Within DD-PBE0 on HSE06 geometries, B on C's site next to interstitial F in 4H-SiC [P63mc] (4H polytype, charge +1, spin 1/2, on the quasi-cubic site of C, about Cs symmetry, nucleus: C with 4 Si at 1.84 to 1.91 Å, 2.92 Å from the atom with the most spin) is found to have a ¹³C Fermi contact term a of 22.9 MHz, a ¹³C anisotropic hyperfine parameter b (A∥ = a + 2b) of 10.9 MHz and a net spin within the atom's Voronoi cell of 0.100 electrons.

Within r2SCAN on HSE06 geometries, a hydrogen–vacancy defect pair (H<sub>i</sub>–Vac<sub>C</sub>) in diamond (carbon) (charge -2, spin 1/2, about Cs symmetry, nucleus: C with 4 C at 1.48 to 1.55 Å, 1.48 Å from the atom with the most spin, mean of 2 alike, the lower in isotropic coupling's size of 2 such) (remark: in a test radical the isotropic part was over 25% off the all-electron value) is found to have a ¹³C Fermi contact term a of -14.7 MHz and a ¹³C anisotropic hyperfine parameter b (A∥ = a + 2b) of 0.94 MHz.

C on O's site next to Mg on Si's site in α-quartz SiO2 [P3221] (charge -1, spin 1/2, about C1 symmetry, nucleus: C with 1 O at 1.40 Å, 1 Si at 1.79 Å and 1 Mg at 2.06 Å, part of the defect and with the most spin) was studied in PBEsol on HSE06 geometries, where its ¹³C Fermi contact term a equals 59.9 MHz, its ¹³C anisotropic hyperfine parameter b (A∥ = a + 2b) equals 64.4 MHz and its net spin within the atom's Voronoi cell equals 0.714 electrons.

Within r2SCAN on HSE06 geometries, a platinum–carbon defect pair (Pt<sub>Si</sub>–C<sub>Si</sub>) in diamond cubic elemental silicon (charge -1, spin 1/2, about Cs symmetry, nucleus: C with 3 Si at 1.93 Å and 1 Pt at 2.19 Å, part of the defect, 2.19 Å from the atom with the most spin) (remark: in a test radical the isotropic part was over 25% off the all-electron value) is found to have a ¹³C Fermi contact term a of -2.99 MHz and a ¹³C anisotropic hyperfine parameter b (A∥ = a + 2b) of 2.26 MHz.